Simulation summary

diamond cubic Si [Fd3̄m], pair made of a Ga substitutional and a Zn substitutional / hybrid DFT (HSE06) / transition level ε(0/-) measured from the VBM: 0.23 eV / transition level ε(0/-) measured down from the CBM: 0.91 eV
tetragonal SnBeSb₂ [I4̄2d], (110) surface plane, terminated by Sb over BeSn, from the bulk band edges / r²SCAN+rVV10 / EA: 4.4 eV
Sr2Pt(OH)8 [P21/c], Li on Sr's site / hybrid DFT (HSE06) (remark: further charges may be stable) / transition level ε(0/-) measured from the VBM: 0.92 eV / transition level ε(0/-) measured down from the CBM: 3.65 eV
SbAs3Se6 [P21/m], interstitial As / r²SCAN+rVV10 with HSE06 band edges (remark: further charges may be stable) / 0–0 transition energy for hole capture starting from charge state +2: 0.69 eV / Franck–Condon shift for hole capture at charge +2: 0.50 eV / ⟨ħω⟩ (h⁺ capture, initial q = +2): 11 meV / lower bound on the Huang–Rhys factor S for hole capture in charge state +2: 45.8 / classical barrier for nonradiative hole capture in charge state +2: 0.02 eV
monoclinic Cu₂GeSe₃ [Cc], Ge-site Al, optimal growth conditions for forming the defect / r²SCAN with HSE06 band edges (remark: further charges may be stable) / formation energy with the Fermi level at midgap: 0.32 eV
orthorhombic PdPu [Pnma], (100) surface plane, terminated by Pd over Pu / DFT (r2SCAN) / surface formation energy: 1.2 J/m²
triclinic Mo₂Ag₂O₇, O interstitial, atomic chemical potentials pinned by the products of host decomposition / r²SCAN with HSE06 band edges / formation energy with the Fermi level at midgap: 1.86 eV
rhombohedral Zn₂SeS [R3m], hole trapped by its own lattice distortion / DFT (r2SCAN) (remark: no self-trapped carrier was found) / EST: 0.00 eV
cubic ZnCd₇Te₈ [F4̄3m], Cd-site Sm, 24g (0.0, 0.25, 0.25), in the defect's most favourable growth limit / r²SCAN+rVV10 with HSE06 band edges / formation energy in the +1 charge state with the Fermi level at the valence band maximum: 0.26 eV / formation energy in the 0 charge state with the Fermi level at the valence band maximum: 1.85 eV
cubic Ni₄MgCe [F4̄3m], neutral missing Mg atom, Mg-rich conditions / DFT (r2SCAN) / defect formation energy without geometry optimisation: 1.69 eV / change in total magnetization: 0.0 μB
Sr₂V₀.₈₇₅Sn₀.₁₂₅O₄ [I4/mmm], randomly substituted solid solution / r²SCAN+U / mean nearest-neighbour V–O distance: 1.94 Å / mean nearest-neighbour Sn–O distance: 2.03 Å
trigonal Rh₃Ba₂ [P3̄m1] / r²SCAN+rVV10 / energy per unit area required to peel a layer from the bulk: 27.6 meV Å⁻² / exfoliation energy E_exf: 95 meV atom⁻¹ / density of states D(EF) of the free-standing layer: 0.84 per eV per atom / monolayer WF: 2.17 eV / monolayer thickness t (top to bottom atomic plane): 4.63 Å